Simulation summary

1. V_P close to the coherent In0.5Ga0.5As/InP(001) heterointerface, In0.5Ga0.5As strained to InP, 8.2 Å into the InP from interface 1, site bonded to 4 In: HSE06 (remark: one site in one model; this method missed its lab check) Fermi contact coupling of 115In at the atom carrying the most spin, charge state 0 2700.0 MHz
2. Si–Si cleavage step in silicon wet etching by aqueous OH⁻ with N(CH3)4⁺ (cluster model SiH(SiH3)(OH)-SiH3), 3 more waters included explicitly, 1 mol dm⁻³ etchant with its components already associated, proceeds associatively: r2SCAN-D4/SMD//B3LYP-D4 (remark: this method missed its lab check) relative free energy of the product complex (PC) at 25 °C, with the sum of the isolated reactants set to zero -100.9 kJ/mol